* Ga1 Sb1 Sr1 (Pnma), (100) surface plane, 12.1 Å thick layer: r2SCAN meta-GGA mean nearest-neighbor separation 2.896 Å, film thickness measured between the outermost atomic centers 11.36 Å, shortest nearest-neighbor distance 2.611 Å
* Br1 Ca1 O1 (C2/m), two-dimensional crystal, 1L nanosheet: DFT-LDA electron band mass 0.93 m_0
* Cu4 Ga3 Pt1 Y2 (P-4m2), Zr(Y) center, on 1 of 8 sublattice sites: DFT (PBEsol) energy of substitution 0.77 eV
* Co6 Fe1 Mn5 (Cmmm): DFT (PBEsol) enthalpy of formation 0.02 eV atom⁻¹
* Hf1 N2 W3 (P4mm), neutral Vac(W) center (site 2 of 3), calculated in a cell of 24 atoms: HSE06 hybrid DFT density of states within about 0.4 eV of the Fermi energy 0.319 states/eV per atom
* HfTiBr5I (Cm): r2SCAN meta-GGA (remark: doubtful: it includes the strain energy of another functional's geometry) energy relative to the composition-weighted average of Ti2Br5I and Hf2Br5I in their Amm2 forms -50.22 meV atom⁻¹
* Ca6PdAu5 (Cmmm), (010) surface, 7.5 Å film: r2SCAN meta-GGA (remark: doubtful) density of states within about 0.2 eV of the Fermi energy 0.546 states/eV per atom
* Al3 Y3 Zn2 (Cmcm): MACE-MPA-0 (machine-learned potential) frequency of the lowest Γ-point optical mode (negative values denote imaginary frequencies) 50.09 cm-1
* Ga1 N1 V3 (Cmcm), neutral Va(Ga) center, calculated in a cell of 30 atoms: r2SCAN meta-GGA density of states within about 0.4 eV of the Fermi energy 0.757 states/eV per atom
* SrSiV2O8 (P-3): WC calculated band gap 2.95 eV
* Hf2 Ni2 Si3 (P21/m), neutral Vac(Si) center (6-fold site), 28 atoms per supercell, pure elements as reference: vdW-DF2 (remark: doubtful: it includes the strain energy of another functional's geometry) energy of formation 1.59 eV
* Pb1 Se4 Zn3 (Pm-3m): DFT-LDA polycrystalline shear wave velocity 2.256 km/s, Debye temperature from elastic constants 274.7 K